Y-Nb-Pt-Sn compound YNbPt2Sn2 (space group Pmn21, #31) / r²SCAN / high-frequency relative permittivity: 18.0 / ionic permittivity: 4.31 / refractive index (RI): 4.24 / birefringence Δn: 0.056 / below-gap reflectance: 0.382 / αel: 26.8 Å³ per formula unit